At the PET-MAD-S 1.6+D3(BJ) (machine-learned potential) level, orthorhombic Ag$_{2}$BiIn$_{4}$SbSe$_{4}$ in C222 shows a G$_{VRH}$ of 12.20 GPa, a VRH Young's modulus of 33.66 GPa, a Poisson's ratio (Hill) of 0.380, a longitudinal sound speed in the polycrystalline material of 3.224 km s⁻¹, a transverse wave speed c$_{T}$ in a polycrystalline solid of 1.419 km s⁻¹ and a θ$_{D}$ from elastic constants of 153.2 K.
According to PET-MAD-S 1.6 (machine-learned potential), CsCl-type AlY has a G$_{VRH}$ of 38.80 GPa, a VRH Young's modulus of 95.83 GPa, an elastic constant C$_{11}$ of 86.22 GPa, an elastic constant C$_{12}$ of 47.30 GPa, an elastic constant C$_{44}$ of 61.39 GPa and a Poisson's ratio (Hill) of 0.235.